Simulation summary

bare Ta(110), surface Ta atom (bonded to H and 10 Ta; level with the adsorbate-free surface's top heavy atom) beside reacted Ru(EtCp)2 (split into C14H17Ru (on Ta) and H (on Ta)), coverage 0.81 per nm²
functional: r2SCAN ΔSCF on r2SCAN+rVV10 geometries
remark: its lab check passed, but had no case like this; other products may be lower
binding energy of the Ta 4f7/2 photoemission line (zero at the Fermi level, calibrated using one measured line): 22.00 eV
Ta 4f7/2 binding energy shift relative to the substrate peak: 0.44 eV
initial-state Ta 4f7/2 chemical shift referenced to the substrate signal: 0.53 eV
Ta 4f7/2 core-level shift from the substrate line (final-state part only): -0.09 eV

SiH3N(CH3)2 adsorbed on Si-terminated C54-TiSi2(111) precovered with 3.9 (Cp) per nm², 1.82 nm² of surface per periodic cell
functional: rev-vdW-DF2
remark: it may split as it lands; the layer has a lower arrangement that the search missed
carbon–nitrogen bond length in the adsorbate: 1.46 Å
nitrogen–silicon bond length in the adsorbate: 1.73 Å
d_max(Si-H) within the adsorbate: 1.50 Å

(0001)-oriented α-Al2O3 with its surface hydroxylated to 15.3 bridging OH per nm², surface Al atom (bonded to 5 O; 1.4 Å below the adsorbate-free surface's top heavy atom; one of 2 alike) beside reacted TaBr5 (turned into Br5HOTa (with OH from the slab, with no bond to the surface)), adsorbed at an areal density of 0.73/nm²
functional: r2SCAN on r2SCAN+rVV10 geometries
remark: other products may be lower
ground-state Bader charge of Al: 2.50 e
net Bader charge of the core-ionized aluminum atom, core-hole charge included: 2.96 e
highest minus lowest initial-state Al 2p3/2 core-level shift (CLS) among like atoms: 0.07 eV

gas-phase reaction LaCp2Cl → LaCp2 + Cl
functional: a collision-limit estimate on CCSD(T)//PBE0-D3(BJ)
remark: not checked against measurements; a large T1 diagnostic
maximum possible log10 k∞ at 200 °C, k∞ in s⁻¹: -41.3
maximum possible log10 k∞ at 300 °C, k∞ in s⁻¹: -31.2
maximum possible log10 k∞ at 400 °C, k∞ in s⁻¹: -24.0

bare Mo(110), surface Mo atom (bonded to H and 10 Mo, and to Al of the adsorbate; level with the adsorbate-free surface's top heavy atom) beside intact adsorbed AlHMe2, coverage 0.89 per nm²
functional: r2SCAN+rVV10
remark: partly dissociated, with a bond stretched by over 18%; at best metastable, as a reacted form is lower
bonded Mo–H distance: 1.82 Å
min. Mo-Mo bond distance: 2.68 Å
Mo-Mo bond length (max): 3.16 Å
Mo–Al bond length to the adsorbate: 2.67 Å

rock salt Al0.67Sc0.33N with Hf on 4.17% of the cation sites and C on 4.17% of the anion sites, stress-free, one quasi-random Al30Sc16Hf2C2N46 cell
functional: r2SCAN+rVV10
N effective coordination number: 5.8
average first-shell bond length of N: 2.111 Å
C effective coordination number: 5.9
average first-shell bond length of C: 2.116 Å

wurtzite ZnS alloyed with Mg at 41.7% of the cation sites, σ = 0, Zn28Mg20S48 SQS (one configuration), lowest path found for P reversal of 48 f.u., no constraint on the path
functional: LDA
remark: not checked against measurements
energy barrier to polarisation reversal, ΔEb: 71.4 meV per formula unit

amorphous In-Ga oxide (In:Ga = 1:5), O atom (bonded to 3 Ga; 3.96 Å from the defect) at an O vacancy holding one H (charge -1; as H on metal; the missing O was bonded to 1 In and 2 Ga; nearest metals Ga at 1.7 Å, In at 1.8 Å, Ga at 2.2 Å, Ga at 3.2 Å and Ga at 3.3 Å)
functional: LAK on r2SCAN geometries
remark: such values missed their lab check; a learned potential made the glass; metals trap two of the electrons, and in HSE06 such forms are almost never as stable as charge +1
oxygen-17 quadrupolar coupling C_Q: 5.11 MHz

amorphous gallium zinc oxide with an atomic Ga:Zn ratio of 1:1, O atom (neighbours Ga at 1.87 Å (which has 4 O), Ga at 1.89 Å (4 O), Ga at 1.91 Å (3 O); 2.98 Å from the defect) at an O vacancy (charge 0; the missing O was bonded to 1 Ga and 2 Zn; nearest metals Ga at 1.4 Å, Zn at 1.5 Å, Zn at 1.8 Å, Ga at 3.3 Å and Ga at 3.4 Å), broadened by 1 eV, energy scale aligned to the experimental peak of ZnO
functional: r2SCAN with half a core hole
remark: not checked against measurements; a learned potential made the glass
O K-edge peak absorption cross section (single peak): 1.52 Mb

clean (100) surface of TiN, Si atom (bonded to 3 O and C, and to N of the surface) of intact adsorbed Si(nPr)(OMe)3, adsorbed at an areal density of 0.56/nm²
functional: r2SCAN ΔSCF on r2SCAN+rVV10 geometries
remark: its lab check passed, but had no case like this; the hole is probably overscreened in this small cell
binding energy of the Si 2p3/2 photoemission line (zero at the Fermi level, calibrated using one measured line): 102.70 eV

SiH3N(CH3)2 adsorbed on Si-terminated NbSi2(10-12) precovered with 13.7 Si per nm², 1.53 nm² cell
functional: optB88-vdW//rev-vdW-DF2
remark: the same calculation in rev-vdW-DF2 missed its lab check on clean surfaces; the surface itself rearranges; the layer has a lower arrangement that the search missed
adsorption energy (negative values indicate binding): -1.03 eV

H3O⁺-assisted cleavage of the Si–N bond of Si(OH)3-NHSi(OH)3 (a Si3N4 model cluster) by H3PO4 in water, 1 M pre-complexed etchant, +3 explicit H2O, associative route
functional: PBE0-D3(BJ)/SMD//B3LYP-D4
remark: this method missed its lab check; ωB97M-V's Si-N barriers are far below those from measured etch rates
ΔG‡(25 °C, largest rise from reactants or any earlier minimum): 42.1 kJ mol⁻¹
log10 of the per-bond transition state theory rate in s⁻¹ at 25 °C with 1 M preformed etchant complex: 5.4

CaF2 (space group Fm-3m), Be on Ca's site
functional: DD-RSH-CAM
remark: this charge state isn't settled
distance between Be and its nearest neighbor F in the +3 charge state: 1.53 Å
distance of the Be atom from the lattice site, charge +3: 0.97 Å
distance between Be and its nearest neighbor F in the +1 charge state: 1.49 Å
distance of the Be atom from the lattice site, charge +1: 1.05 Å
distance between Be and its nearest neighbor F in the 0 charge state: 1.53 Å
distance of the Be atom from the lattice site, charge 0: 1.12 Å

substitutional Mn on the Co sublattice at the Σ5 (310)/[001] STGB in fluorite CoSi2, one impurity atom per 0.89 nm²
functional: r2SCAN
remark: not checked against measurements
segregation energy at the most stable site, relative to a substitutional site in bulk CoSi2 (negative = favorable segregation): -1.51 eV

cubic Y2O3 (space group Ia-3), defect pair of Hf at the Y position and N at the O position, charge +1, spin 1/2, on the Y site with 6 O at a mean 2.28 Å, about C1 symmetry, nucleus: Y with 5 O at 2.24 to 2.33 Å and 1 N at 2.40 Å, 2.4 Å from the atom with the most spin
functional: PBEsol on HSE06 geometries
N↑ − N↓ in the atom's Voronoi cell: -0.003 electrons

rutile SnO2 (space group P4_2/mnm), Cd at the Sn position, paramagnetic S = 1/2 center, net charge -1, roughly C2h geometry
functional: PBEsol on HSE06 geometries
total net spin on cadmium atoms: 0.14 electrons
total net spin on oxygen atoms: 0.86 electrons
total net spin on tin atoms: 0.00 electrons

TaC (space group Fm-3m), Sb at the C position
functional: PBEsol on r2SCAN geometries
remark: not checked against measurements; may not be converged with the cell's size
solution energy of Sb relative to bulk Sb and diamond: 8.17 eV

chlorine transfer to the surface (MoCl5* → MoCl4* + Cl*) on Si-terminated Mo3Si(110) with an initial Si adatom density of 8.9 nm⁻², 1.35 nm² of surface per periodic cell
functional: harmonic transition-state theory on rev-vdW-DF2
remark: this method missed its lab check on clean surfaces' barriers; further bonds break past the saddle
log10 of the reverse reaction rate per site in s⁻¹ at unit coverages and 300 °C: 4.9
log₁₀ of the surface reaction probability per collision from the gas phase at 300 °C: 0.0

the aqueous cleavage of the Si-H bond of SiH(GeH3)F-H (a cluster model of SiGe) by OH⁻, 3 further explicit waters, etchant at 1 mol/L, associative path
functional: ωB97M-V/SMD//B3LYP-D4
remark: this method missed its lab check; the change with temperature is unreliable; rough, as its top isn't a saddle
ΔG‡(80 °C, largest rise from reactants or any earlier minimum): 44.2 kJ mol⁻¹
log10 of the Eyring rate constant per bond (s⁻¹) at 80 °C and 1 M etchant: 6.3

monoclinic ZrO2, Ir at the Zr position, charge +2, spin 3/2, about C1 symmetry, nucleus: O with 1 Ir at 1.87 Å and 2 Zr at 2.18 to 2.25 Å, 1.87 Å from the atom with the most spin
functional: DD-PBE0 on HSE06 geometries
¹⁷O isotropic hyperfine coupling constant: -7.61 MHz
A_dip(¹⁷O) (A∥ = A_iso + 2A_dip): 7.97 MHz
oxygen-17 quadrupole coupling constant (QCC): -5.25 MHz
N↑ − N↓ in the atom's Voronoi cell: 0.274 electrons

Ge(OH)3-GeH3 germanium cluster model with its Ge-Ge bond oxidized by H2O2 and HCl in aqueous solution, 3 additional explicit water molecules, 1 M preassociated etchant, stepwise oxidation
functional: LC-ωPBE-D3(BJ)/SMD//B3LYP-D4
remark: this method missed its lab check; the change with temperature is unreliable; a lower path may exist; ωB97M-V's barriers for Ge and SiGe are far above those from measured etch rates
log10 of the per-bond transition state theory rate in s⁻¹ at 80 °C with 1 M preformed etchant complex: -11.7

reaction Ir(cod)Cp(g) + 67/2 N2O(g) → Ir(s) + 12 CO2(g) + CO(g) + 67/2 N2(g) + 17/2 H2O(g), cod: 1,5-cyclooctadiene
functional: optB88-vdW//rev-vdW-DF2
remark: this method missed its lab check, putting depositions too far uphill
electronic energy change of the reaction, ΔE: -81.27 eV
Gibbs free energy of reaction at 200 °C and 1 bar partial pressure of each gas: -97.85 eV
Gibbs free energy of reaction at 300 °C and 1 bar partial pressure of each gas: -100.98 eV
Gibbs free energy of reaction at 400 °C and 1 bar partial pressure of each gas: -104.17 eV

restructured a-Si3N4 with NH2 and NH groups after adsorption of 3.4 HF molecules per nm², removal of one surface atom as NH3(g), simulation cell with a 1.16 nm² cross-section parallel to the surface
functional: RPBE//r2SCAN+rVV10
remark: not checked against measurements; a rebuilt layer, which a real surface needn't reach; an upper bound; one patch of a glass that a learned potential made; the starting surface has a lower form
lowest-energy removal cost among the sites examined, any ligands taken off the surface: 1.01 eV

interstitial La in amorphous TiB2, atom relaxed after insertion at the largest voids, unweighted mean over sites
functional: RPBE on r2SCAN geometries
remark: not checked against measurements; a learned potential made the glass; the glass settled further at some sites
insertion energy relative to bulk La: 0.63 eV

ZrSiO4 (space group I4_1/amd), missing Si atom, total magnetic moment 1 μB for q = -1 and 0 μB for q = -2, metastable configuration at q = -2
functional: r2SCAN
remark: one charge is never the lowest (negative U); this method missed its lab check
charge-state transition level (−1/−2) referenced to the VBM: 2.68 eV
charge-state transition level (−1/−2) under the CBM: 2.56 eV

4H-SiC, defect pair of O at the C position and a missing C atom, hk configuration on the C sublattice, M = 0 μB (q = 0) and 1 μB (q = -1), metastable geometry in the 0 charge state
functional: HISS + one-dimensional multiphonon theory with HSE06 coupling
remark: such values missed their lab check badly, and real capture can be far faster
electron trapping cross-section at 300 K, direct multiphonon mechanism, trap charge 0 before capture: 2.1e-15 cm²

amorphous In-Zn oxide (In:Zn = 1:5), nearest metal to an H on metal at interstitial H (charge -1)
functional: HSE06 ΔSCF on r2SCAN geometries
remark: not checked against measurements; a learned potential made the glass; without the cell's charged background, about 0.2 eV higher per unit of positive charge; some sites aren't minima in HSE06; some sites include a lasting rearrangement of the glass; most sites probably have a lower form
average Zn 2p binding energy shift for 22 sites occupied by Zn, with respect to the Zn average in the defect-free film: 0.09 eV
minimum Zn 2p core-level shift (CLS) across 22 Zn sites, referenced to the mean Zn binding energy in the defect-free film: -0.40 eV
maximum ΔEB(Zn 2p) over 22 Zn-occupied sites, referenced to the mean for Zn in the defect-free film: 0.64 eV
ΔBE(Zn 2p) vs. the defect-free film's Zn mean, avg. of the 19 sites bonded to 3 O + 1 H: 0.08 eV
ΔBE(Zn 2p) vs. the defect-free film's Zn mean, avg. of the 3 sites bonded to 4 O + 1 H: 0.17 eV

Zn2SnO4 (P4122) with Zr on 25% of the Sn sites (3.1×10²¹ cm⁻³), periodic array of neutral dopants, at the undoped r2SCAN lattice, no spin-orbit coupling
functional: HSE06 on r2SCAN geometries
remark: not checked against measurements
number of free carriers each dopant contributes to the host bands: 0.00
calculated EC − EV of the undoped host: 3.228 eV
energy separation of filled and empty bands in the doped crystal at the calculated k-points: 3.527 eV

elementary step Al(hfac)(CH3)2* → Al(CH3)2* + hfac* on a Rh(211) slab, hfac: hexafluoroacetylacetonate
functional: optB88-vdW//rev-vdW-DF2
remark: this method puts whole depositions too far uphill
ΔrE for separately adsorbed species: 0.29 eV

amorphous In-Zn oxide (In:Zn = 2:1), O atom (neighbours In at 2.05 Å (which has 4 O), In at 2.16 Å (6 O), In at 2.38 Å (6 O), In at 2.41 Å (6 O); 1.82 Å from the defect) at an O vacancy (charge +2; the missing O was bonded to 3 In; nearest metals In at 2.2 Å, In at 2.4 Å, In at 2.6 Å, In at 3.2 Å and Zn at 3.3 Å), 1 eV broadening, energy scale calibrated to ZnO's measured peak
functional: LAK with a full core hole on r2SCAN geometries
remark: not checked against measurements; a learned potential made the glass
X-ray absorption cross-section σ at O K-edge peak 1 of 2: 1.09 Mb
O K-edge absorption cross section at the 2nd of 2 peaks: 0.58 Mb

3C-GaP, Ga self-interstitial, spin state with total moment 1 μB for defect charge 0 and 0 μB for defect charge -1
functional: DD-r2SCAN
remark: one charge is never the lowest (negative U); such values missed their lab check
emission FWHM at 0 K for electron capture in charge state 0: 0.16 eV

amorphous gallium zinc oxide with an atomic Ga:Zn ratio of 5:1, O atom (bonded to 3 Ga; 3.26 Å from the defect) at an O vacancy (charge +2; the missing O was bonded to 2 Ga and 1 Zn; nearest metals Ga at 1.8 Å, Zn at 2.4 Å, Ga at 2.5 Å, Ga at 3.2 Å and Ga at 3.5 Å)
functional: r2SCAN
remark: such values missed their lab check; a learned potential made the glass
oxygen-17 quadrupolar coupling C_Q: 5.31 MHz
asymmetry parameter η of the electric field gradient tensor: 0.40